Cu at the Σ3 (112) symmetric tilt boundary with a [1-10] tilt axis in fcc iridium, occupying Ir lattice sites, 1.38 solutes per nm² | r²SCAN | shortest Cu-Ir distance 2.67 Å | Bader charge of the Cu solute 0.39 e | expansion normal to the boundary, relative to the clean one -0.02 Å